DFT results

HSE06 on r2SCAN geometries predicts that an O atom (bonded to 1 Ga and 2 Zn at 1.83 to 1.91 Å) in low-density amorphous structure of InGaZnO4 at 5.53 grams per cubic centimetre (quenched, defect-free, sample ID 7) (remark: such values missed their lab check; a learned potential made the glass) has a quadrupole coupling C_Q of ¹⁷O of 5.48 MHz.